Calculated properties

CuAu-ordered GaAlAs2, Ge_Ga, an ordered alloy; DD-RSH-CAM; Ge–As nearest-neighbour bond length for charge +1: 2.45 angstrom; distance of the Ge atom from the lattice site, charge +1: 0.01 angstrom; Ge–As nearest-neighbour bond length for charge -1: 2.48 angstrom; distance of the Ge atom from the lattice site, charge -1: 1.42 angstrom
zinc-blende BAs, Ge_B; DD-RSH-CAM (remark: this charge state isn't settled); Ge–As nearest-neighbour bond length for charge 0: 2.31 angstrom; distance of the Ge atom from the lattice site, charge 0: 0.01 angstrom